{"compound": "C1 Hf1", "space_group": "Fm-3m", "system": "Y diffusion via vacancies, on the Hf sublattice, in a pair with one Hf vacancy", "method": "RPBE on r2SCAN geometries", "remark": "the same calculation in r2SCAN missed its lab check; a lower path may be missing", "Ea for diffusion at constant cv [eV]": 4.24}
{"compound": "Si2 Ti1", "space_group": "Cmcm", "system": "C49 structure with a < c < b, stretched along [010] under uniaxial stress", "method": "PBEsol", "tensile stress (true) at 15% extension [GPa]": 18.4, "tensile stress (true) at 17.5% extension [GPa]": 20.2, "tensile stress (true) at 20% extension [GPa]": 21.7, "tensile stress (true) at 22.5% extension [GPa]": 22.9, "tensile stress (true) at 25% extension [GPa]": 23.5, "tensile stress (true) at 27.5% extension [GPa]": 23.0}
{"compound": "transition state for the gas-phase protolysis reaction Rh(CH2CHCH2)(CO)2 + PH3 → Rh(PH2)(CO)2 + CH3CHCH2", "system": "singlet channel, step 2 out of 2", "method": "ωB97X-D3(BJ)", "unsigned imaginary frequency νi [cm⁻¹]": 817, "rhodium–hydrogen interatomic distance for the additional bond joining the reactants [Å]": 1.60, "Rh–H Mayer BO (additional inter-reactant bond)": 0.58, "net charge of the first reactant fragment from Hirshfeld population analysis [e]": 0.21}
{"compound": "H interstitial near the interface of fully strained Al0.5Ga0.5N on GaN(0001)", "system": "2.4 Å into the Al0.5Ga0.5N from interface 1, the Ga face, (0001), of GaN against Al0.5Ga0.5N, bonded to 1 N at charge +1, bonded to 1 Al + 2 Ga at charge -1", "method": "HISS", "remark": "one site in one model; the same calculation in HSE06 missed its lab check", "Et − Ev (+1/-1), GaN [eV]": 3.20}
{"compound": "cubic diamond (C)", "system": "nearest-neighbor O_C–Al_C pair, charge -2, spin 1/2, about C1 symmetry, nucleus: O with 1 C at 1.29 Å and 1 Al at 1.64 Å, part of the defect, 1.88 Å from the atom with the most spin", "method": "PBEsol on HSE06 geometries", "isotropic ¹⁷O hyperfine constant A_iso [MHz]": -163, "anisotropic part b of the ¹⁷O hyperfine interaction (A∥ = a_iso + 2b) [MHz]": -16.3, "electric quadrupole interaction constant eQV_zz/h of O-17 [MHz]": -9.09, "atomic spin population (Voronoi partitioning) [electrons]": 0.119}
{"compound": "cubic BAs", "system": "Mn diffusing interstitially, path: the lowest for long-range travel, charge 0", "method": "r2SCAN", "remark": "not checked against measurements", "diffusion barrier at -1.5% volume change under isotropic (hydrostatic) strain [eV]": 1.899, "diffusion barrier at +1.5% volume change under isotropic (hydrostatic) strain [eV]": 1.753, "migration energy at -2% biaxial strain in the (001) plane for the most favorable orientation [eV]": 1.919, "migration energy at +2% biaxial strain in the (001) plane for the most favorable orientation [eV]": 1.626, "Em under [110] uniaxial stress at -1% strain (most favourable orientation) [eV]": 1.808, "Em under [110] uniaxial stress at +1% strain (most favourable orientation) [eV]": 1.728}
{"compound": "NbAl3", "space_group": "I4/mmm", "system": "Sb migration by the vacancy mechanism, on Al's site, paired with a vacancy of Al, rich limits set by the pure elements or spontaneous vacancies, ignoring other compounds", "method": "PBEsol on r2SCAN geometries", "remark": "the same calculation in r2SCAN missed its lab check; diffusion in real samples may be far faster", "Nb-rich activation energy for diffusion via equilibrium vacancies [eV]": 2.02, "Al-rich activation energy for diffusion via equilibrium vacancies [eV]": 2.59}
{"compound": "amorphous In-Ga oxide (In:Ga = 1:5)", "system": "H atom (neighbours In at 1.78 Å (which has 4 O), In at 1.96 Å (5 O); nearest O at 2.29 and 2.45 Å) at interstitial H (charge -1; as H on metal; nearest metals In at 1.8 Å, In at 2.0 Å, Ga at 2.8 Å, Ga at 2.8 Å and In at 3.2 Å)", "method": "r2SCAN", "remark": "such values missed their lab check, which had only other elements; a learned potential made the glass; usually not the lowest form at this charge; includes a lasting rearrangement of the glass", "C_Q(²H) [MHz]": 0.059, "quadrupole asymmetry parameter η": 0.27}
{"compound": "second transition state in the aqueous cleavage of the Si-P bond of Si(OH)3-PH2 (a cluster model of phosphorus-doped silicon) by HF", "system": "3 further explicit waters, etchant at 1 mol/L, associative path; at this point: Si-P breaks and H transfer", "method": "ωB97M-V/SMD//B3LYP-D4", "bond order (Wiberg) of the Si–P linkage to the departing fragment": 0.61, "IAO partial charge of the central Si [e]": 1.76, "IAO partial charge of the leaving phosphorus atom [e]": -0.10}
{"compound": "ferroelectric LiTaO3", "space_group": "R3c", "system": "vanadium (V, which isn't a vacancy) on Ta's site", "method": "HSE06", "dNN(V–O) at q = -3 [Å]": 2.06, "off-center distance of the V dopant, charge state -3 [Å]": 0.10}
{"compound": "bare Cu2O(111)", "system": "reaction Cu(CF3COO)* + H* (on O) → Cu vacancy holding 1 H + Cu(CF3COO)(g) at a top Cu atom (originally bonded to 1 O), 1.24 nm² cell", "method": "RPBE//r2SCAN+rVV10", "remark": "not checked against measurements; its electronic state is in doubt", "etch product desorption energy [eV]": 2.32}
{"compound": "P on Si's site with added H near the interface of SiO2 on Si0.75Ge0.25(001) strained to Si", "system": "3.5 Å into the Si0.75Ge0.25 from interface 1", "method": "HISS", "remark": "one site in one model; not checked against measurements", "energy required to remove the H atom to a free neutral atom at fixed defect charge +1 [eV]": 0.82}